anti-rutile dititanium nitride, Al at infinite dilution by r2SCAN (remark: it replaces Ti) => heat of solution ΔH_sol at the solubility limit 2.34 eV, volume change -1.8 Å³ per solute atom
HfMnSb2 (P-3m1, No. 164), Sn at infinite dilution by r2SCAN (remark: it replaces Sb) => heat of solution ΔH_sol at the solubility limit 0.33 eV, volume change -1.4 Å³ per solute atom, solute magnetic moment -0.1 Bohr magnetons
Nb5Se4 (I4/m, No. 87), Si at infinite dilution by r2SCAN (remark: it replaces Se) => heat of solution ΔH_sol at the solubility limit 1.16 eV, volume change -0.9 Å³ per solute atom
B2 CuZn, Al at infinite dilution by r2SCAN (remark: it replaces Zn) => heat of solution ΔH_sol at the solubility limit 0.14 eV, volume change 0.8 Å³ per solute atom
NbRuP (Pnma, No. 62), Al at infinite dilution by r2SCAN (remark: it replaces P) => heat of solution ΔH_sol at the solubility limit 1.21 eV, volume change 4.5 Å³ per solute atom
Cu2Sb-type manganese aluminum germanide (P4/nmm, No. 129), dilute boron substitutional on germanium by r2SCAN => heat of solution ΔH_sol at the solubility limit 1.42 eV, volume change -13.2 Å³ per solute atom, solute magnetic moment -0.2 Bohr magnetons
Ni3PtSi4 (P21/m, No. 11), W at infinite dilution by r2SCAN (remark: it replaces Pt) => heat of solution ΔH_sol at the solubility limit 1.13 eV, volume change 0.5 Å³ per solute atom
TiNiSi-type MnCoGe, dilute boron substitutional on germanium by r2SCAN => heat of solution ΔH_sol at the solubility limit 1.00 eV, volume change -10.6 Å³ per solute atom, solute magnetic moment -0.2 Bohr magnetons
ordered TiGe1.5Si0.5 (Pmma, No. 51), Ga at infinite dilution by r2SCAN (remark: it replaces Si) => heat of solution ΔH_sol at the solubility limit -0.44 eV, volume change 1.2 Å³ per solute atom
monoclinic Ni4B3, dilute lanthanum substitutional on nickel by r2SCAN => heat of solution ΔH_sol at the solubility limit 5.66 eV, volume change 18.1 Å³ per solute atom
SrRh2Ge2 (I4/mmm, No. 139), dilute boron substitutional on germanium by r2SCAN => heat of solution ΔH_sol at the solubility limit 0.40 eV, volume change -4.5 Å³ per solute atom
Heusler Co2MnSi (Fm-3m), dilute Al solute by r2SCAN (remark: it replaces Si) => heat of solution ΔH_sol at the solubility limit -0.05 eV, volume change 1.6 Å³ per solute atom
C40 VSi2 (P6422), dilute In solute by r2SCAN (remark: it replaces Si) => heat of solution ΔH_sol at the solubility limit 2.14 eV, volume change 10.5 Å³ per solute atom
ε-nickel nitride, Cu at infinite dilution by r2SCAN (remark: it replaces Ni) => heat of solution ΔH_sol at the solubility limit 0.49 eV, volume change 1.5 Å³ per solute atom
YPd2Ge2 (I4/mmm, No. 139), As at infinite dilution by r2SCAN (remark: it replaces Ge) => heat of solution ΔH_sol at the solubility limit 0.83 eV, volume change 0.4 Å³ per solute atom
GdRu2SiC (Cmcm, No. 63), Hf at infinite dilution by r2SCAN (remark: it replaces Gd) => heat of solution ΔH_sol at the solubility limit 1.09 eV, volume change -5.7 Å³ per solute atom
EuZrSe3 (Pnma, No. 62), Al at infinite dilution by r2SCAN (remark: it replaces Zr) => heat of solution ΔH_sol at the solubility limit 0.52 eV, volume change -5.1 Å³ per solute atom
AlB2-type manganese diboride (P6/mmm, No. 191), dilute yttrium substitutional on manganese by r2SCAN => heat of solution ΔH_sol at the solubility limit 3.48 eV, volume change 13.7 Å³ per solute atom
Hf2Si (dihafnium silicide) (I4/mcm, No. 140), Ag at infinite dilution by r2SCAN (remark: it replaces Si) => heat of solution ΔH_sol at the solubility limit 1.16 eV, volume change 6.9 Å³ per solute atom
IrO2 (iridium oxide) (P42/mnm, No. 136), Al at infinite dilution by r2SCAN (remark: it replaces Ir) => heat of solution ΔH_sol at the solubility limit 0.34 eV, volume change -5.1 Å³ per solute atom
EuZn2Ge2 (P4/nmm, No. 129), Ni at infinite dilution by r2SCAN (remark: it replaces Zn) => heat of solution ΔH_sol at the solubility limit -0.15 eV, volume change -10.1 Å³ per solute atom
SrPdBi (Pnma), dilute Zr solute by r2SCAN+rVV10 (remark: it replaces Sr) => heat of solution ΔH_sol at the solubility limit 1.41 eV, volume change -8.5 Å³ per solute atom
C40 tantalum disilicide (P6222, No. 180), La at infinite dilution by r2SCAN (remark: it replaces Ta) => heat of solution ΔH_sol at the solubility limit 5.15 eV, volume change 20.2 Å³ per solute atom, binding energy Eb of the most strongly bound adjacent solute–vacancy pair 1.60 eV
ScMnGe (P-62m, No. 189), S at infinite dilution by r2SCAN (remark: it replaces Ge) => heat of solution ΔH_sol at the solubility limit 1.41 eV, volume change -5.9 Å³ per solute atom
Hf2Ag (I4/mmm), dilute V solute by r2SCAN (remark: it replaces Ag) => heat of solution ΔH_sol at the solubility limit 0.49 eV, volume change -0.6 Å³ per solute atom, solute magnetic moment 2.6 Bohr magnetons
SrCuBi (P63/mmc), dilute Mn solute by r2SCAN+rVV10 (remark: it replaces Cu) => heat of solution ΔH_sol at the solubility limit 1.20 eV, volume change 7.4 Å³ per solute atom, solute magnetic moment 3.8 Bohr magnetons
anti-ThCr2Si2-type La2BiO2, Ba at infinite dilution by r2SCAN (remark: it replaces La) => heat of solution ΔH_sol at the solubility limit 0.17 eV, volume change 16.4 Å³ per solute atom
HfRhGa (P-62m), dilute Mn solute by r2SCAN (remark: it replaces Rh) => heat of solution ΔH_sol at the solubility limit 0.20 eV, volume change 0.9 Å³ per solute atom, solute magnetic moment 3.3 Bohr magnetons
layered perovskite distrontium ruthenate (I4/mmm, No. 139), Co at infinite dilution by r2SCAN (remark: it replaces Ru) => heat of solution ΔH_sol at the solubility limit 0.07 eV, volume change 0.0 Å³ per solute atom, solute magnetic moment 2.7 Bohr magnetons
Ti3Cu3O (Fd-3m, No. 227), In at infinite dilution by r2SCAN (remark: it replaces Cu) => heat of solution ΔH_sol at the solubility limit 0.36 eV, volume change 9.3 Å³ per solute atom
Zr5Te4 (I4/m, No. 87), Al at infinite dilution by r2SCAN (remark: it replaces Te) => heat of solution ΔH_sol at the solubility limit 1.72 eV, volume change -1.3 Å³ per solute atom
fluorite-type cobalt disilicide, Ge at infinite dilution by r2SCAN (remark: it replaces Si) => heat of solution ΔH_sol at the solubility limit 0.53 eV, volume change 2.8 Å³ per solute atom